Simulation summary

* Mo<sub>2</sub>NbSe<sub>2</sub>Te<sub>4</sub> in P3m1, no. 156: DFT (LDA) (remark: doubtful: it includes the strain energy of another functional's geometry) ΔE<sub>f</sub> -0.45 eV per atom
* Ti2Ta3Hf3 in Immm: SG4 ΔE<sub>f</sub> 0.16 eV per atom
* Ag2NiCu2Al5 in Cm: DFT (PBEsol) ΔE<sub>f</sub> -0.24 eV per atom
* HfZrSn<sub>2</sub>O<sub>8</sub> in Pm, no. 6: DFT (LDA) (remark: doubtful: it includes the strain energy of another functional's geometry) ΔE<sub>f</sub> -2.87 eV per atom
* LiCuGa<sub>2</sub>Se<sub>2</sub>S<sub>2</sub> in C2, no. 5: hybrid DFT (HSE06) ΔE<sub>f</sub> -0.88 eV per atom
* Ca2GeF8 in C2/m: PET-MAD-S 1.6 (machine-learned potential) ΔE<sub>f</sub> -3.56 eV per atom
* AuZn2Sn in P4/mmm: PET-MAD-S 1.6 (machine-learned potential) ΔE<sub>f</sub> 0.04 eV per atom
* Ca<sub>2</sub>TiRh<sub>3</sub> in R-3m, no. 166: PET-OMat-S (machine-learned potential) ΔE<sub>f</sub> -0.50 eV per atom
* Ti<sub>3</sub>Pd<sub>2</sub>PtGe<sub>2</sub>Si in Amm2, no. 38: DFT (r2SCAN) ΔE<sub>f</sub> -0.82 eV per atom
* La<sub>4</sub>Pt<sub>2</sub>Pd<sub>2</sub>As<sub>3</sub>P in C2, no. 5: DFT (PBEsol) ΔE<sub>f</sub> -1.31 eV per atom
* CrBrI<sub>2</sub> in Ama2, no. 40: rVV10 (remark: not the ground state) ΔE<sub>f</sub> -0.84 eV per atom
* CrSi (chromium monosilicide) in Pm-3m, no. 221: RPA@PBEsol (remark: doubtful: it includes the strain energy of another functional's geometry) ΔE<sub>f</sub> 0.02 eV per atom [experimental value: CrSi (P213): formation enthalpy -15 kcal/mol (298 K)]
* Pd<sub>2</sub>AsTe in P-6m2, no. 187: r²SCAN+D3(BJ)-ATM+SOC ΔE<sub>f</sub> -0.30 eV per atom
* PbZn<sub>3</sub>S<sub>2</sub>Se<sub>2</sub> in Cmm2, no. 35: MACE-MPA-0 (machine-learned potential) ΔE<sub>f</sub> -0.58 eV per atom
* ScTiNi in P-62m, no. 189: DFT (r2SCAN) ΔE<sub>f</sub> -0.34 eV per atom
* TaHf<sub>5</sub>O<sub>12</sub> in C2/m, no. 12: DFT (r2SCAN) (remark: doubtful) ΔE<sub>f</sub> -3.68 eV per atom
* BaGa<sub>2</sub>O<sub>4</sub> (barium gallate) in Pnma, no. 62: SevenNet-0 (machine-learned potential) ΔE<sub>f</sub> -2.02 eV per atom
* Sc<sub>5</sub>In<sub>3</sub> in P4/mmm, no. 123: MACE-MPA-0 (machine-learned potential) ΔE<sub>f</sub> -0.35 eV per atom
* NiGa<sub>3</sub> in P4<sub>2</sub>/mnm, no. 136: DFT (PBEsol) ΔE<sub>f</sub> -0.22 eV per atom
* Mg<sub>5</sub>Pt<sub>3</sub> in Cmmm, no. 65: DFT (LDA) (remark: doubtful: it includes the strain energy of another functional's geometry) ΔE<sub>f</sub> -0.67 eV per atom
* CuHg<sub>2</sub>GaSe<sub>4</sub> in Ama2, no. 40: DFT (r2SCAN) ΔE<sub>f</sub> -0.40 eV per atom
* PtNiCu<sub>3</sub>Al<sub>5</sub> in P4mm, no. 99: DFT (LDA) (remark: doubtful: it includes the strain energy of another functional's geometry) ΔE<sub>f</sub> -0.46 eV per atom
* Ti<sub>2</sub>Pd<sub>2</sub>Co<sub>2</sub>ZnAl in P-4m2, no. 115: WC (remark: doubtful: it includes the strain energy of another functional's geometry) ΔE<sub>f</sub> -0.55 eV per atom
* Na<sub>3</sub>Cu<sub>3</sub>Zn<sub>2</sub>NiO<sub>6</sub> in P31m, no. 157: DFT (PBEsol) ΔE<sub>f</sub> -0.91 eV per atom